First-principles data

I_Ru in RuSi(110) (CsCl type, Ru/Si termination, depth 4.2 Å) / rev-vdW-DF2 / height h of I above the top atoms of the bare surface -4.06 Å / distance of I from the ideal lattice position 0.18 Å / nearest-neighbor I–Si distance 2.71 Å / nearest-neighbor I–Ru distance 2.81 Å / QTAIM charge of I -0.11 e / maximum host-atom displacement Δr_max 0.36 Å